r2SCAN meta-GGA gives a LaMgZn₂(110) slab in Fm3̄m (LaMgZn₂-terminated, with LaMgZn₂ beneath) an E_vac − EF of 3.58 eV.
r2SCAN meta-GGA gives a La₂HfSe₅(100) slab in Pnma (HfSe-terminated, with 2 Se beneath) a calculated band gap at the surface of 1.10 eV.
r2SCAN+rVV10 predicts that a BaGdAuSe₃(130) slab in Cmcm (Au-terminated, with BaSe beneath) has a surface energy σ of 0.57 J m⁻².
r2SCAN meta-GGA gives an α-ruthenium tetraphosphide(001) slab in P2₁/c (terminated by 2 P, with P beneath) an E_vac − EF of 5.29 eV.